[PBEsol+SOC] ZrSiGe2 (R3m, No. 160) (remark: doubtful): D(E) averaged from about 0.2 eV below to about 0.2 eV above E_F = 0.307 states/eV per atom